FePt3Ni4 (Immm), (010) surface, 3.7 Å film | HSE | calculated band gap: 0.00 eV